ZnCa<sub>2</sub>Ba<sub>2</sub> (space group I4/mmm) | r²SCAN+rVV10 | compression modulus 17 GPa
AlBe<sub>2</sub>Ru<sub>2</sub> (space group I4/mmm) | r²SCAN | compression modulus 202 GPa